{"compound": "MgTlBi", "space_group": "F-43m", "method": "HSE06", "cell volume per atom [Å3/atom]": 30.1}
{"compound": "SrPd2GeP", "space_group": "I4mm", "method": "PET-OMAD-S (machine-learned potential)", "cell volume per atom [Å3/atom]": 18.2}